## monoclinic Li₃O [No. 11]
r2SCAN meta-GGA results
net magnetization: 0.0 μB per atom

## monoclinic FeScAlCrTe₆ [No. 14]
r2SCAN+rVV10 results
net magnetization: 0.0 μB per atom

## monoclinic Mn₆Ga₂Ge [No. 12]
r2SCAN meta-GGA results
mean atomic volume: 14 Å³ per atom

## WNF [P3]
r2SCAN meta-GGA results
mean atomic volume: 12 Å³ per atom

## orthorhombic In₂AlN₂ [No. 26]
r2SCAN meta-GGA results
net magnetization: 0.0 μB per atom

## trigonal Mg₆Mo₂O₉ [No. 162]
HSE06 hybrid DFT results
formation energy: -2.4 eV atom⁻¹

## monoclinic ZnPtCrO₃ [No. 8]
r2SCAN+U results
formation energy: -1.6 eV atom⁻¹

## tetragonal Mn₂CoGa [No. 123], (111) surface
r2SCAN meta-GGA results
surface formation energy: 1.8 J/m^2

## trigonal PtO₂(NO₂)(NO₃) [No. 147]
r2SCAN+rVV10 results
crystallographic density Dx: 4.70 g/cm³
formation energy with respect to competing phases: 55 meV per atom
cohesive energy: 3.86 eV atom⁻¹

## Hf3ZrCrFeAl6 [Pm]
r2SCAN meta-GGA results
formation energy: -0.5 eV atom⁻¹

## orthorhombic TbMnAsTe [No. 59]
r2SCAN+rVV10 results
G: 36 GPa
Young's modulus (Y): 90 GPa

## SnMoN2 [Pca21]
r2SCAN+rVV10 results
formation energy: -0.3 eV atom⁻¹

## cubic Ta₃W [No. 223]
r2SCAN meta-GGA results
G: 33 GPa
Young's modulus (Y): 95 GPa

## CeReCl7 [P42/mmc]
HSE06 hybrid DFT results
site magnetic moment (max.): 1.82 μB
magnetisation μ0M: 0.00 T

## orthorhombic Ca₃TeSe₂ [No. 63]
r2SCAN meta-GGA results
mean atomic volume: 30 Å³ per atom

## La2YCuO5 [P21/m]
r2SCAN meta-GGA results
formation energy: -3.1 eV atom⁻¹

## orthorhombic Cr₂Cu₅Ga₃ [No. 25]
r2SCAN meta-GGA results
crystallographic density Dx: 8.09 g/cm³
formation energy with respect to competing phases: 18 meV per atom
cohesive energy: 3.59 eV atom⁻¹
density of states at the Fermi energy: 0.32 per eV per atom

## tetragonal Mn₃Al₅ [No. 139], (112) surface
r2SCAN meta-GGA results
surface formation energy: 1.5 J/m^2

## tetragonal Co₃Si₅ [No. 118]
r2SCAN meta-GGA results
mean atomic volume: 12 Å³ per atom

## ZnFeAuSe3 [P1]
r2SCAN+rVV10 results
mean atomic volume: 23 Å³ per atom

## vacancy-ordered double perovskite Cs2SnBr6 [Fm-3m]
G0W0@r2SCAN, before the exciton results
calculated G0W0 band gap without excitonic effects: 3.59 eV

## monoclinic Ag₂Bi₂O₃ [No. 3]
r2SCAN+rVV10 results
crystallographic density Dx: 9.19 g/cm³
formation energy with respect to competing phases: 68 meV per atom
cohesive energy: 3.75 eV atom⁻¹
density of states at the Fermi energy: 0.09 per eV per atom

## monoclinic LuTh₃Cr₈Al₆C₆ [No. 8]
r2SCAN meta-GGA results
mean atomic volume: 15 Å³ per atom

## orthorhombic YMnTe₃ [No. 63]
HSE06+D3 results
mean atomic volume: 26 Å³ per atom